Computed values

## silicon oxycarbide (amorphous, 9 at% C, 0 at% H, model formula Si42C10O64), reaction Si-O + NH3 → Si-NH2 + H-O of one molecule with one Si-O bond, at one 1.66 Å bond picked as typical, with the attacked Si bonded to 3 O and 1 C, and the leaving O to 2 Si at an angle of 129° to the bond
r2SCAN+rVV10 results
remark: this method missed its lab check on reaction energies; the glass is a bond-switching model
reaction free energy ΔG (T = 25 °C, p = 1 bar for each gas): 1.52 eV
reaction free energy ΔG (T = 400 °C, p = 1 bar for each gas): 2.17 eV
reaction free energy ΔG (T = 900 °C, p = 1 bar for each gas): 2.99 eV

## low-k organosilicate glass (SiCOH) with a 2:3 CH3:Si ratio (Si27C18O45H54 supercell), reaction Si-CH3 + HCl → Si-Cl + CH4 of one molecule with one Si-CH3 bond, at one 1.85 Å bond picked for a low product, with the attacked Si bonded to 3 O and 1 C, and the leaving C to 3 H and 1 Si at angles of 111°, 111° and 111° to the bond
r2SCAN+rVV10 results
remark: this method missed its lab check on reaction energies; the glass is a bond-switching model
free energy change of the reaction at 25 °C with the by-product evolved as gas and every gaseous species at 1 bar: -1.04 eV
free energy change of the reaction at 400 °C with the by-product evolved as gas and every gaseous species at 1 bar: -1.00 eV
free energy change of the reaction at 900 °C with the by-product evolved as gas and every gaseous species at 1 bar: -0.92 eV

## amorphous SiOCN with 11% H (modelled as Si40O40N18C10H14), reaction Si-N + NH3 → Si-NH2 + H-N of one molecule with one Si-N bond, at one 1.77 Å bond picked as typical, with the attacked Si bonded to 1 O and 3 N, and the leaving N to 3 Si at angles of 119° and 122° to the bond
r2SCAN+rVV10 results
remark: this method missed its lab check on reaction energies; the glass is a bond-switching model
reaction free energy ΔG (T = 25 °C, p = 1 bar for each gas): 1.79 eV
reaction free energy ΔG (T = 400 °C, p = 1 bar for each gas): 2.42 eV
reaction free energy ΔG (T = 900 °C, p = 1 bar for each gas): 3.21 eV

## amorphous Y2O3, reaction Y-O + HF → Y-F + H-O of one molecule with one Y-O bond, at one 3.91 Å bond picked for a low transition state, with the attacked Y bonded to 5 O, and the leaving O to 3 Y at angles of 81°, 89° and 136° to the bond
r2SCAN+rVV10 results
remark: this method missed its lab check on reaction energies; a learned potential made the glass; other bonds change too; the search is unsure in glasses with a metal; the molecule falls apart with no barrier; the attacked bond doesn't fully break; counted from a lower form of the glass
reaction free energy ΔG (T = 25 °C, p = 1 bar for each gas): -1.52 eV
reaction free energy ΔG (T = 400 °C, p = 1 bar for each gas): -0.94 eV
reaction free energy ΔG (T = 900 °C, p = 1 bar for each gas): -0.19 eV

## Si32P4O74 model of phosphosilicate glass with one phosphorus atom per eight silicon atoms, reaction Si-O + HBr → Si-Br + H-O of one molecule with one Si-O bond, at one 1.63 Å bond picked for a low transition state, with the attacked Si bonded to 4 O, and the leaving O to 2 Si at an angle of 127° to the bond
r2SCAN+rVV10 results
remark: this method missed its lab check on reaction energies; the glass is a bond-switching model
reaction free energy ΔG (T = 25 °C, p = 1 bar for each gas): 0.84 eV
reaction free energy ΔG (T = 400 °C, p = 1 bar for each gas): 1.39 eV
reaction free energy ΔG (T = 900 °C, p = 1 bar for each gas): 2.10 eV

## hydrogenated amorphous silicon nitride (SiN:H) with 20% H (modelled as Si44N62H26), reaction Si-H + HF → Si-F + H2 of one molecule with one Si-H bond, at one 1.49 Å bond picked as typical, with the attacked Si bonded to 1 H and 3 N, and the leaving H to 1 Si
r2SCAN+rVV10 results
remark: this method missed its lab check on reaction energies; the glass is a bond-switching model
free energy change of the reaction at 25 °C with the by-product evolved as gas and every gaseous species at 1 bar: -1.62 eV
free energy change of the reaction at 400 °C with the by-product evolved as gas and every gaseous species at 1 bar: -1.54 eV
free energy change of the reaction at 900 °C with the by-product evolved as gas and every gaseous species at 1 bar: -1.46 eV

## amorphous phase of Si2N2O, reaction Si-N + H2O → Si-OH + H-N of one molecule with one Si-N bond, at one 1.75 Å bond picked as typical, with the attacked Si bonded to 1 O and 3 N, and the leaving N to 3 Si at angles of 87° and 134° to the bond
r2SCAN+rVV10 results
remark: this method missed its lab check on reaction energies; a learned potential made the glass; other bonds change too; the attacked bond doesn't fully break
reaction free energy ΔG (T = 25 °C, p = 1 bar for each gas): 1.17 eV
reaction free energy ΔG (T = 400 °C, p = 1 bar for each gas): 1.83 eV
reaction free energy ΔG (T = 900 °C, p = 1 bar for each gas): 2.67 eV

## hydrogenated amorphous silicon carbide (SiC:H) with 42% H (modelled as Si40C44H60), reaction Si-Si + H2 → Si-H + H-Si of one molecule with one Si-Si bond, at one 2.28 Å bond picked as typical, with the attacked Si bonded to 2 C and 2 Si, and the leaving Si to 3 C and 1 Si at angles of 103°, 112° and 117° to the bond
r2SCAN+rVV10 results
remark: this method missed its lab check on reaction energies; the glass is a bond-switching model
reaction free energy ΔG (T = 25 °C, p = 1 bar for each gas): 1.44 eV
reaction free energy ΔG (T = 400 °C, p = 1 bar for each gas): 1.94 eV
reaction free energy ΔG (T = 900 °C, p = 1 bar for each gas): 2.63 eV

## BPSG dielectric containing three boron and two phosphorus atoms per 14 silicon atoms (represented by Si28B6P4O75), reaction P-O + H2 → P-H + H-O of one molecule with one P-O bond, at one 1.57 Å bond picked for a low product, with the attacked P bonded to 4 O, and the leaving O to 1 P and 1 Si at an angle of 163° to the bond
r2SCAN+rVV10 results
remark: this method missed its lab check on reaction energies; the glass is a bond-switching model
reaction free energy ΔG (T = 25 °C, p = 1 bar for each gas): 0.36 eV
reaction free energy ΔG (T = 400 °C, p = 1 bar for each gas): 0.86 eV
reaction free energy ΔG (T = 900 °C, p = 1 bar for each gas): 1.53 eV

## amorphous hydrogenated silicon carbonitride (a-SiCN:H) containing 39 at.% hydrogen (Si36N22C28H54 model), reaction Si-C + H2O → Si-OH + H-C of one molecule with one Si-C bond, at one 1.91 Å bond picked for a low transition state, with the attacked Si bonded to 1 N and 3 C, and the leaving C to 4 Si at angles of 99°, 102° and 108° to the bond
r2SCAN+rVV10 results
remark: this method missed its lab check on reaction energies; the glass is a bond-switching model
reaction free energy ΔG (T = 25 °C, p = 1 bar for each gas): 0.27 eV
reaction free energy ΔG (T = 400 °C, p = 1 bar for each gas): 0.91 eV
reaction free energy ΔG (T = 900 °C, p = 1 bar for each gas): 1.73 eV

## amorphous phase of HfO2, reaction Hf-O + H2 → Hf-H + H-O of one molecule with one Hf-O bond, at one 2.17 Å bond picked as typical, with the attacked Hf bonded to 7 O, and the leaving O to 4 Hf at angles of 101°, 106° and 130° to the bond
r2SCAN+rVV10 results
remark: this method missed its lab check on reaction energies; a learned potential made the glass; other bonds change too; the search is unsure in glasses with a metal; the attacked bond doesn't fully break
reaction free energy ΔG (T = 25 °C, p = 1 bar for each gas): 2.57 eV
reaction free energy ΔG (T = 400 °C, p = 1 bar for each gas): 3.08 eV
reaction free energy ΔG (T = 900 °C, p = 1 bar for each gas): 3.76 eV

## SiO2 glass with six Si atoms per OH group (represented by Si36O75H6), reaction Si-O + HF → Si-F + H-O of one molecule with one Si-O bond, at one 1.62 Å bond picked as typical, with the attacked Si bonded to 4 O, and the leaving O to 2 Si at an angle of 142° to the bond
r2SCAN+rVV10 results
remark: this method missed its lab check on reaction energies; the glass is a bond-switching model
reaction free energy ΔG (T = 25 °C, p = 1 bar for each gas): 0.33 eV
reaction free energy ΔG (T = 400 °C, p = 1 bar for each gas): 0.89 eV
reaction free energy ΔG (T = 900 °C, p = 1 bar for each gas): 1.61 eV

## amorphous phase of AlN, reaction Al-N + NH3 → Al-NH2 + H-N of one molecule with one Al-N bond, at one 1.84 Å bond picked as typical, with the attacked Al bonded to 4 N, and the leaving N to 4 Al at angles of 85°, 126° and 129° to the bond
r2SCAN+rVV10 results
remark: this method missed its lab check on reaction energies; a learned potential made the glass; other bonds change too; the search is unsure in glasses with a metal; the attacked bond doesn't fully break; includes a lasting rearrangement of the glass
reaction free energy ΔG (T = 25 °C, p = 1 bar for each gas): 2.52 eV
reaction free energy ΔG (T = 400 °C, p = 1 bar for each gas): 3.19 eV
reaction free energy ΔG (T = 900 °C, p = 1 bar for each gas): 4.03 eV

## amorphous hydrogenated silicon carbonitride (a-SiCN:H) containing 21 at.% hydrogen (Si46N32C26H28 model), reaction Si-C + H2O → Si-OH + H-C of one molecule with one Si-C bond, at one 1.92 Å bond picked as typical, with the attacked Si bonded to 1 H, 1 N and 2 C, and the leaving C to 4 Si at angles of 97°, 111° and 119° to the bond
r2SCAN+rVV10 results
remark: this method missed its lab check on reaction energies; the glass is a bond-switching model; this glass's gap and easiest reactions may be those of defects
reaction free energy ΔG (T = 25 °C, p = 1 bar for each gas): -0.12 eV
reaction free energy ΔG (T = 400 °C, p = 1 bar for each gas): 0.53 eV
reaction free energy ΔG (T = 900 °C, p = 1 bar for each gas): 1.36 eV

## Si28B24N54C8H10 model of amorphous SiBCN with 8 at.% hydrogen, reaction B-C + NH3 → B-NH2 + H-C of one molecule with one B-C bond, at one 1.72 Å bond picked for a low transition state, with the attacked B bonded to 1 N and 2 C, and the leaving C to 4 B at angles of 87°, 109° and 119° to the bond
r2SCAN+rVV10 results
remark: this method missed its lab check on reaction energies; the glass is a bond-switching model; this glass's gap and easiest reactions may be those of defects
reaction free energy ΔG (T = 25 °C, p = 1 bar for each gas): -0.81 eV
reaction free energy ΔG (T = 400 °C, p = 1 bar for each gas): -0.15 eV
reaction free energy ΔG (T = 900 °C, p = 1 bar for each gas): 0.68 eV

## amorphous Si52N56H16 (a model of Si-rich SiN:H at 13 at.% H concentration), reaction Si-N + HF → Si-F + H-N of one molecule with one Si-N bond, at one 1.75 Å bond picked as typical, with the attacked Si bonded to 1 H and 3 N, and the leaving N to 3 Si at angles of 108° and 125° to the bond
r2SCAN+rVV10 results
remark: this method missed its lab check on reaction energies; the glass is a bond-switching model; the attacked bond doesn't fully break
reaction free energy ΔG (T = 25 °C, p = 1 bar for each gas): 0.80 eV
reaction free energy ΔG (T = 400 °C, p = 1 bar for each gas): 1.39 eV
reaction free energy ΔG (T = 900 °C, p = 1 bar for each gas): 2.17 eV

## amorphous Si:H at 10 at.% H concentration (cell composition H12Si108), reaction Si-Si + NH3 → Si-NH2 + H-Si of one molecule with one Si-Si bond, at one 2.45 Å bond picked for a low product, with the attacked Si bonded to 1 H and 3 Si, and the leaving Si to 4 Si at angles of 109°, 119° and 122° to the bond
r2SCAN+rVV10 results
remark: this method missed its lab check on reaction energies; a learned potential made the glass; some cells of the glass have a lower form; the energy may include a settling of the glass
reaction free energy ΔG (T = 25 °C, p = 1 bar for each gas): -1.25 eV
reaction free energy ΔG (T = 400 °C, p = 1 bar for each gas): -0.68 eV
reaction free energy ΔG (T = 900 °C, p = 1 bar for each gas): 0.02 eV

## amorphous phase of Al2O3, reaction Al-O + H2 → Al-H + H-O of one molecule with one Al-O bond, at one 1.78 Å bond picked as typical, with the attacked Al bonded to 5 O, and the leaving O to 3 Al at angles of 129° and 136° to the bond
r2SCAN+rVV10 results
remark: this method missed its lab check on reaction energies; a learned potential made the glass; other bonds change too; the search is unsure in glasses with a metal; the attacked bond doesn't fully break
reaction free energy ΔG (T = 25 °C, p = 1 bar for each gas): 2.37 eV
reaction free energy ΔG (T = 400 °C, p = 1 bar for each gas): 2.89 eV
reaction free energy ΔG (T = 900 °C, p = 1 bar for each gas): 3.61 eV

## organosilicate glass (SiCOH) with one methyl group to three Si (modelled as Si30C10O55H30), reaction Si-O + H2 → Si-H + H-O of one molecule with one Si-O bond, at one 1.63 Å bond picked for a low product, with the attacked Si bonded to 3 O and 1 C, and the leaving O to 2 Si at an angle of 145° to the bond
r2SCAN+rVV10 results
remark: this method missed its lab check on reaction energies; the glass is a bond-switching model
reaction free energy ΔG (T = 25 °C, p = 1 bar for each gas): 1.24 eV
reaction free energy ΔG (T = 400 °C, p = 1 bar for each gas): 1.70 eV
reaction free energy ΔG (T = 900 °C, p = 1 bar for each gas): 2.32 eV

## amorphous Si30B8O72 (borosilicate glass, 4 B : 15 Si), reaction Si-O + HF → Si-F + H-O of one molecule with one Si-O bond, at one 1.63 Å bond picked as typical, with the attacked Si bonded to 4 O, and the leaving O to 2 Si at an angle of 124° to the bond
r2SCAN+rVV10 results
remark: this method missed its lab check on reaction energies; the glass is a bond-switching model
reaction free energy ΔG (T = 25 °C, p = 1 bar for each gas): 0.36 eV
reaction free energy ΔG (T = 400 °C, p = 1 bar for each gas): 0.90 eV
reaction free energy ΔG (T = 900 °C, p = 1 bar for each gas): 1.58 eV

## amorphous phase of La2Si2O7, reaction La-O + H2O → La-OH + H-O of one molecule with one La-O bond, at one 2.51 Å bond picked as typical, with the attacked La bonded to 7 O, and the leaving O to 1 Si and 2 La at angles of 97° and 136° to the bond
r2SCAN+rVV10 results
remark: this method missed its lab check on reaction energies; a learned potential made the glass; other bonds change too; the search is unsure in glasses with a metal
reaction free energy ΔG (T = 25 °C, p = 1 bar for each gas): 0.67 eV
reaction free energy ΔG (T = 400 °C, p = 1 bar for each gas): 1.30 eV
reaction free energy ΔG (T = 900 °C, p = 1 bar for each gas): 2.10 eV

## amorphous phase of Ta3N5, reaction Ta-N + H2O → Ta-OH + H-N of one molecule with one Ta-N bond, at one 2.09 Å bond picked as typical, with the attacked Ta bonded to 5 N, and the leaving N to 4 Ta at angles of 97°, 99° and 148° to the bond
r2SCAN+rVV10 results
remark: this method missed its lab check on reaction energies; a learned potential made the glass; other bonds change too; the search is unsure in glasses with a metal; the attacked bond doesn't fully break
reaction free energy ΔG (T = 25 °C, p = 1 bar for each gas): 0.57 eV
reaction free energy ΔG (T = 400 °C, p = 1 bar for each gas): 1.21 eV
reaction free energy ΔG (T = 900 °C, p = 1 bar for each gas): 2.02 eV

## fluorosilicate glass (SiOF) with 7% F (modelled as Si36F8O68), reaction Si-O + HF → Si-F + H-O of one molecule with one Si-O bond, at one 1.62 Å bond picked as typical, with the attacked Si bonded to 4 O, and the leaving O to 2 Si at an angle of 150° to the bond
r2SCAN+rVV10 results
remark: this method missed its lab check on reaction energies; the glass is a bond-switching model
reaction free energy ΔG (T = 25 °C, p = 1 bar for each gas): 0.37 eV
reaction free energy ΔG (T = 400 °C, p = 1 bar for each gas): 0.93 eV
reaction free energy ΔG (T = 900 °C, p = 1 bar for each gas): 1.66 eV

## organosilicate glass (SiCOH) with 25% of the bridging O atoms replaced by CH2 (Si32C16O48H32 supercell), reaction Si-C + H2 → Si-H + H-C of one molecule with one Si-C bond, at one 1.86 Å bond picked for a low transition state, with the attacked Si bonded to 1 O and 3 C, and the leaving C to 2 H and 2 Si at angles of 99°, 107° and 132° to the bond
r2SCAN+rVV10 results
remark: this method missed its lab check on reaction energies; the glass is a bond-switching model
reaction free energy ΔG (T = 25 °C, p = 1 bar for each gas): 0.96 eV
reaction free energy ΔG (T = 400 °C, p = 1 bar for each gas): 1.44 eV
reaction free energy ΔG (T = 900 °C, p = 1 bar for each gas): 2.10 eV

## amorphous phase of Hf2Si2O5N2, reaction Hf-O + HF → Hf-F + H-O of one molecule with one Hf-O bond, at one 2.02 Å bond picked for a low transition state, with the attacked Hf bonded to 6 O, and the leaving O to 2 Hf at an angle of 104° to the bond
r2SCAN+rVV10 results
remark: this method missed its lab check on reaction energies; a learned potential made the glass; other bonds change too; the search is unsure in glasses with a metal; the molecule falls apart with no barrier; the attacked bond doesn't fully break; includes a lasting rearrangement of the glass
reaction free energy ΔG (T = 25 °C, p = 1 bar for each gas): -1.65 eV
reaction free energy ΔG (T = 400 °C, p = 1 bar for each gas): -1.09 eV
reaction free energy ΔG (T = 900 °C, p = 1 bar for each gas): -0.37 eV

## low-k organosilicate glass (SiCOH) with a 1:1 CH3:Si ratio (Si22C22O33H66 supercell), reaction Si-O + H2 → Si-H + H-O of one molecule with one Si-O bond, at one 1.63 Å bond picked as typical, with the attacked Si bonded to 3 O and 1 C, and the leaving O to 2 Si at an angle of 148° to the bond
r2SCAN+rVV10 results
remark: this method missed its lab check on reaction energies; the glass is a bond-switching model
reaction free energy ΔG (T = 25 °C, p = 1 bar for each gas): 1.82 eV
reaction free energy ΔG (T = 400 °C, p = 1 bar for each gas): 2.29 eV
reaction free energy ΔG (T = 900 °C, p = 1 bar for each gas): 2.91 eV

## amorphous phase of LaAlO3, reaction La-O + HF → La-F + H-O of one molecule with one La-O bond, at one 2.5 Å bond picked as typical, with the attacked La bonded to 8 O, and the leaving O to 1 Al and 3 La at angles of 92°, 98° and 104° to the bond
r2SCAN+rVV10 results
remark: this method missed its lab check on reaction energies; a learned potential made the glass; other bonds change too; the search is unsure in glasses with a metal; the molecule falls apart with no barrier
reaction free energy ΔG (T = 25 °C, p = 1 bar for each gas): -0.64 eV
reaction free energy ΔG (T = 400 °C, p = 1 bar for each gas): -0.08 eV
reaction free energy ΔG (T = 900 °C, p = 1 bar for each gas): 0.64 eV

## amorphous phase of Al3O3N, reaction Al-O + H2O → Al-OH + H-O of one molecule with one Al-O bond, at one 1.84 Å bond picked as typical, with the attacked Al bonded to 3 O and 1 N, and the leaving O to 3 Al at angles of 112° and 141° to the bond
r2SCAN+rVV10 results
remark: this method missed its lab check on reaction energies; a learned potential made the glass; other bonds change too; the search is unsure in glasses with a metal; the molecule falls apart with no barrier
reaction free energy ΔG (T = 25 °C, p = 1 bar for each gas): 1.32 eV
reaction free energy ΔG (T = 400 °C, p = 1 bar for each gas): 2.00 eV
reaction free energy ΔG (T = 900 °C, p = 1 bar for each gas): 2.90 eV

## amorphous phase of TiSi2O6, reaction Ti-O + H2O → Ti-OH + H-O of one molecule with one Ti-O bond, at one 1.79 Å bond picked as typical, with the attacked Ti bonded to 4 O, and the leaving O to 1 Si and 1 Ti at an angle of 165° to the bond
r2SCAN+rVV10 results
remark: this method missed its lab check on reaction energies; a learned potential made the glass; other bonds change too; the search is unsure in glasses with a metal; the attacked bond doesn't fully break; counted from a lower form of the glass
reaction free energy ΔG (T = 25 °C, p = 1 bar for each gas): 0.52 eV
reaction free energy ΔG (T = 400 °C, p = 1 bar for each gas): 1.13 eV
reaction free energy ΔG (T = 900 °C, p = 1 bar for each gas): 1.90 eV

## amorphous phase of SnO2, reaction Sn-O + HF → Sn-F + H-O of one molecule with one Sn-O bond, at one 2.02 Å bond picked as typical, with the attacked Sn bonded to 6 O, and the leaving O to 3 Sn at angles of 123° and 139° to the bond
r2SCAN+rVV10 results
remark: this method missed its lab check on reaction energies; a learned potential made the glass; other bonds change too; the search is unsure in glasses with a metal; the molecule splits at another bond first; the attacked bond doesn't fully break
reaction free energy ΔG (T = 25 °C, p = 1 bar for each gas): 0.46 eV
reaction free energy ΔG (T = 400 °C, p = 1 bar for each gas): 1.07 eV
reaction free energy ΔG (T = 900 °C, p = 1 bar for each gas): 1.86 eV

## amorphous phase of SiO2, reaction Si-O + H2O → Si-OH + H-O of one molecule with one Si-O bond, at one 1.61 Å bond picked for a low transition state, with the attacked Si bonded to 4 O, and the leaving O to 2 Si at an angle of 132° to the bond
r2SCAN+rVV10 results
remark: this method missed its lab check on reaction energies; a learned potential made the glass
reaction free energy ΔG (T = 25 °C, p = 1 bar for each gas): 0.06 eV
reaction free energy ΔG (T = 400 °C, p = 1 bar for each gas): 0.67 eV
reaction free energy ΔG (T = 900 °C, p = 1 bar for each gas): 1.43 eV